interstitial B at the coincidence interface of Al3Sc(111) with O-terminated α-quartz SiO2(0001), most stable site, one solute atom per 0.87 nm², matched at 3:4 surface cells, rotated by 30°, SiO2 strained by 1.7% and 1.7% | r2SCAN (remark: an idealized interface, with no sites tried inside the SiO2; the partner has distorted; a lower structure may exist) | shortest B-Al distance from the solute 2.17 Å | shortest B-Sc distance from the solute 2.60 Å | Voronoi volume of the B solute 13.3 Å3
interstitial B at the coincidence interface of Al-terminated θ-CuAl2(001) with two sheets of graphene, most stable site, one solute atom per 1.08 nm², matched at 3:20 surface cells, rotated by 15°, graphene strained by 3.5% and -0.4% | r²SCAN+rVV10 (remark: an idealized interface, with no sites tried inside the graphene) | shortest B-Al distance from the solute 2.08 Å | shortest B-Cu distance from the solute 2.24 Å | Voronoi volume of the B solute 12.5 Å3